First-principles data

## CsClF₂ in P6₃/mmc
BLYP results
GH: 1.59 GPa
VRH-averaged elastic modulus E: 4.58 GPa
elastic constant C11: 18.67 GPa
elastic constant C12: 10.99 GPa
elastic constant C13: 11.64 GPa

## Sn₃Si₄Ge₇ in R3m, R3m order with 29% unlike pairs
GFN1-xTB (tight binding) results
GH: 28.41 GPa
VRH-averaged elastic modulus E: 74.59 GPa
elastic constant C11: 105.8 GPa
elastic constant C12: 47.22 GPa
elastic constant C13: 42.42 GPa
elastic constant C33: 122.9 GPa

## Cu2CdSnSTe3 in Cm
MACE-MPA-0 (machine-learned potential) results
GH: 15.55 GPa
VRH-averaged elastic modulus E: 41.70 GPa
Poisson's ratio νH in the Hill approximation: 0.341
longitudinal sound speed in the polycrystalline material: 3.390 km/s
isotropic aggregate VS: 1.665 km/s
ΘD (elastic): 182.0 K

## BeAg₂GeS₄ in I4̄2m, on the lattice of BeAg2SnS4
PET-MAD-S 1.6 (machine-learned potential) results
GH: 25.81 GPa
VRH-averaged elastic modulus E: 66.01 GPa
elastic constant C11: 67.93 GPa
elastic constant C12: 36.55 GPa
elastic constant C13: 38.51 GPa
elastic constant C33: 89.51 GPa

## silver cadmium indium selenide AgCd₂InSe₄ in I4̄2m
PET-OMAD-S+D3(BJ) (machine-learned potential) results
GH: 13.51 GPa
VRH-averaged elastic modulus E: 37.54 GPa
elastic constant C11: 67.50 GPa
elastic constant C12: 52.54 GPa
elastic constant C13: 51.62 GPa
elastic constant C33: 64.93 GPa

## Y3PdNiCuGa3 in P-6, on the lattice of Y3PdNiCuAl3
SevenNet-0 (machine-learned potential) results
GH: 14.07 GPa
VRH-averaged elastic modulus E: 39.89 GPa
elastic constant C11: 102.9 GPa
elastic constant C12: 73.13 GPa
elastic constant C13: 73.35 GPa
elastic constant C33: 85.24 GPa

## CsLiCdSe2 in Cm
PET-MAD-S 1.6 (machine-learned potential) results
GH: 13.31 GPa
VRH-averaged elastic modulus E: 33.11 GPa
highest Γ-point phonon frequency of the simulation cell: 410.3 cm-1
ΔE relative to the I4̄m2 configuration: 17.96 meV atom⁻¹
Poisson's ratio νH in the Hill approximation: 0.243
longitudinal sound speed in the polycrystalline material: 2.890 km/s

## beryllium cadmium sulfide BeCd₃S₄ in P4̄3m
vdW-DF2 results
GH: 21.85 GPa
VRH-averaged elastic modulus E: 57.87 GPa
elastic constant C11: 73.86 GPa
elastic constant C12: 45.22 GPa
elastic constant C44: 29.02 GPa

## SnGeO₄ in I4̄
r2SCAN meta-GGA results
GH: 11.19 GPa
VRH-averaged elastic modulus E: 28.44 GPa
elastic constant C11: 44.63 GPa
elastic constant C12: -0.93 GPa
elastic constant C13: 17.47 GPa

## Ga₃Al₂N₄P in R3m
PET-OMAD-S (machine-learned potential) results
GH: 76.14 GPa
VRH-averaged elastic modulus E: 195.9 GPa
elastic constant C11: 255.7 GPa
elastic constant C12: 101.7 GPa
elastic constant C13: 85.68 GPa
elastic constant C33: 325.4 GPa

## intermetallic Ba₂Ir₂Al₇Tl in P2/m
MACE-MPA-0 (machine-learned potential) results
GH: 29.31 GPa
VRH-averaged elastic modulus E: 75.71 GPa
Poisson's ratio νH in the Hill approximation: 0.292
longitudinal sound speed in the polycrystalline material: 3.957 km/s
isotropic aggregate VS: 2.146 km/s
ΘD (elastic): 251.1 K

## intermetallic NiRhAl₄ in P3m1
PET-OMat-S (machine-learned potential) results
GH: 56.77 GPa
VRH-averaged elastic modulus E: 146.7 GPa
elastic constant C11: 182.5 GPa
elastic constant C12: 78.05 GPa
elastic constant C13: 74.63 GPa
elastic constant C33: 245.0 GPa

## strontium hafnium iron oxide Sr₃HfFe₂O₉ in P4/mmm
SevenNet-l3i5 (machine-learned potential) results
GH: 73.26 GPa
VRH-averaged elastic modulus E: 186.8 GPa
elastic constant C11: 248.3 GPa
elastic constant C12: 90.76 GPa
elastic constant C13: 82.35 GPa
elastic constant C33: 238.3 GPa

## W5Al2C3 in R-3m
PET-OMat-S (machine-learned potential) results
GH: 94.23 GPa
VRH-averaged elastic modulus E: 246.8 GPa
elastic constant C11: 330.4 GPa
elastic constant C12: 118.5 GPa
elastic constant C13: 186.6 GPa
elastic constant C33: 308.3 GPa

## intermetallic ScNi₄Cu in F4̄3m
SevenNet-l3i5 (machine-learned potential) results
GH: 75.83 GPa
VRH-averaged elastic modulus E: 201.6 GPa
elastic constant C11: 274.6 GPa
elastic constant C12: 157.9 GPa
elastic constant C44: 90.35 GPa
Poisson's ratio νH in the Hill approximation: 0.329

## K₂GeI₆ in I4/m
r2SCAN meta-GGA results
remark: doubtful: the cell is unstable against strain in DFT
GH: 4.19 GPa
VRH-averaged elastic modulus E: 11.35 GPa
elastic constant C11: 16.95 GPa
elastic constant C12: 10.30 GPa
elastic constant C13: 10.52 GPa
elastic constant C33: 20.67 GPa